{"formula": "antipolar Pbca phase of HfO2 with In substituted on 12.5% of the cation sites and 3.12% of the O sites vacant for charge compensation", "case": "zero external stress, random alloy modelled by one Hf28In4O62 SQS", "xc": "HSE06 on r2SCAN+rVV10 geometries", "remark": "not checked against measurements", "energy relative to the polar Pca21 phase [meV per formula unit]": -6.7}
{"formula": "Hf0.5Zr0.5O2:Al,Ti (antipolar Pbca, Al = 12.5% of cations, Ti = 6.25% of cations, compensating V_O = 3.12% of O sites)", "case": "zero external stress, random alloy modelled by one Hf13Zr13Al4Ti2O62 SQS", "xc": "HSE06 on r2SCAN+rVV10 geometries", "remark": "not checked against measurements; a more distorted form of the stress-free polar phase is lower", "energy relative to the polar Pca21 phase [meV per formula unit]": 23.9}
{"formula": "antipolar Pbca-ZrO2 with 3.12% of the host cations replaced by tellurium", "case": "zero external stress, random alloy modelled by one Zr31TeO64 SQS", "xc": "HSE06 on r2SCAN+rVV10 geometries", "remark": "not checked against measurements", "energy relative to the polar Pca21 phase [meV per formula unit]": -3.4}
{"formula": "Ce-doped monoclinic (P21/c) HfO2 with 6.25% of the cation sites substituted, the dopants filling adjacent cation planes in turn, normal to the polar phase's c axis", "case": "variable-cell relaxation to zero stress, Hf30Ce2O64 supercell", "xc": "LDA", "remark": "not checked against measurements", "energy relative to the polar Pca21 phase [meV per formula unit]": -31.4}